Simulation summary

At the DFT-r2SCAN level, Cs2NbSBr5 (I4mm) shows a ρ of 4.14 g/cm³, an E_compound − E_competing phases of -12 meV/atom and a cohesive energy of 3.48 eV/atom.